Computed values

SiO2(101) surface in the α-cristobalite phase with a silanol number of 4.9 OH/nm² (single silanols), etch step (*CH2)(*O)2SiF + HF(g) + HF(g) → (*CH2)(*O)SiF2 + *OH + HF(g) (HF breaking the Si-O back bond, with a second HF as the proton's relay; CH2 in place of one of the site's O neighbours), cell area 1.63 nm²; HSE06-D3(BJ)//r²SCAN+rVV10; calculated initial thin-slab band gap including surface states: 7.75 eV; highest occupied level of the slab relative to the vacuum level before reaction: -9.10 eV; energy of the lowest unoccupied state of the initial slab, referenced to vacuum: -1.35 eV; calculated electronic band gap of the thin slab in the transition structure, with surface states included: 7.58 eV; calculated band gap E_g of the thin slab after reaction (surface states included, any gas-phase product removed): 7.60 eV; highest occupied eigenvalue of the reacted slab, referenced to the vacuum level, with no gas-phase products present: -8.98 eV